We ran r²SCAN on the interface between crystalline Ru3Nb and amorphous ZrO2, with 4.5 O/nm² at the interface (remark: a learned potential made the glass; this method failed its lab check) and found that its eWF is 4.471 eV. When GaN with an amorphous Hf0.6Sc0.4O1.8 overlayer is calculated with r²SCAN with hybrid band edges (remark: a learned potential made the glass), the valence-edge offset (hole barrier) is 0.957 eV. We ran r²SCAN+rVV10 on KBr (001) with a Ta (110) overlayer (remark: this method failed a lab check: a work of adhesion's change between two substrates) and found that its work of separation is 0.44 J/m2, its work of adhesion (capped at twice the metal surface energy) is 0.44 J/m2 and its contact angle is 148 °. We ran r²SCAN+rVV10 on a W (100) (Im-3m)/TbN (100) (Fm-3m) stack and found that its shortest interatomic distance across the interface is 2.11 Å and its potential step due to the interface dipole is 1.59 eV. We ran r²SCAN+rVV10 on a MgAg (100) (Pm-3m)/TiSi (210) (Pnma) stack and found that its work of separation is 1.90 J/m2, its shortest interatomic distance across the interface is 2.43 Å and its contact potential difference is -0.22 eV. We ran r²SCAN with HSE06 band edges on a ZrSi/Si (110) stack, with P segregated at the interface (remark: this method failed its lab check) and found that its φBn is 0.32 eV and its φBp is 0.80 eV. We ran r²SCAN+rVV10 on a PdAs2 (100) (Pa-3)/GaP (100) (F-43m) stack and found that its shortest interatomic distance across the interface is 2.27 Å. We ran r²SCAN+rVV10 with HSE06 band edges on a SrMoO4 (112) (I41/a)/K2S3 (010) (Cmc21) stack and found that its valence-band edge of the film above that of the substrate is -2.72 eV and its conduction-band edge of the film above that of the substrate is 0.09 eV. When a ZrO2 (110) (Fm-3m)/CuCrO2 (1-102) (R-3m) stack is calculated with r²SCAN+rVV10, the work of separation is 1.46 J/m2, the shortest interatomic distance across the interface is 1.89 Å and the potential step due to the interface dipole is -1.34 eV. When Ge/In0.4375Al0.4375Ga0.125P on Ge(110) is calculated with HSE06 + spin-orbit coupling, the valence-band edge of the first layer above that of the second layer is 1.282 eV, the calculated band gap Eg of the first layer is 0.716 eV and the calculated band gap Eg of the second layer is 2.187 eV. When GaN with an amorphous Si0.8B0.2O1.9 overlayer is calculated with r²SCAN (remark: a learned potential made the glass), the density of the insulating layer is 2.177 g/cm^3 and the optical permittivity of the dielectric is 2.142. We ran r²SCAN on SiO2(amorphous)/HfO2(largely crystalline) with a layer of DyO_x containing 3.6×10¹⁴ cations/cm² (remark: a learned potential made the glass; this method failed its lab check) and found that its Vt shift is -0.096 V, its thickness increment Δt is 1.314 Å and its formation energy per cation from the crystalline oxide is -0.164 eV. We ran r²SCAN+rVV10 with HSE06 band edges on a Bi4Se3 (0001) (R-3m)/RbNdO2 (0001) (R-3m) Schottky contact (remark: this method failed a lab check: a barrier's change between two metals on one substrate; 4f levels left out) and found that its φBn is 4.06 eV and its φBp is 0.73 eV. When a NbCrN/SiGe (001) stack is calculated with r²SCAN with HSE06 band edges (remark: this method failed its lab check), the φBn is 0.74 eV and the φBp is 0.29 eV. We ran r²SCAN on an ErS/ZnSe (110) stack and found that its specific interfacial energy is -0.49 J/m2. We ran r²SCAN on the interface between ScZn and amorphous Al2O3 (remark: a learned potential made the glass; this method failed a lab check: effective work function on HfO₂) and found that its eWF is 3.610 eV.